Computed values

1. monoclinic hafnium oxide in P2$_1$/c, Si dopant on a Hf site next to Cu at an interstitial site, charge 0, spin 1/2, about C1 symmetry, nucleus: O with 1 Si at 1.64 Å and 2 Hf at 2.08 to 2.19 Å, 3.1 Å from the atom with the most spin: r2SCAN on HSE06 geometries quadrupole coupling eQVzz/h of ¹⁷O -2.59 MHz, net spin on the atom (in its Voronoi cell) 0.033 electrons
2. alpha-alumina, Zn dopant on an Al site next to a Zn dopant on an Al site, charge 0, spin 1, about Ci symmetry, nucleus: O with 3 Al at 1.83 to 1.94 Å and 1 Zn at 1.91 Å, 3.01 Å from the atom with the most spin, mean of 2 alike: r2SCAN on HSE06 geometries (remark: HSE06, which gave the structure, may spread the hole too far) quadrupole coupling eQVzz/h of ¹⁷O 2.50 MHz, net spin on the atom (in its Voronoi cell) 0.062 electrons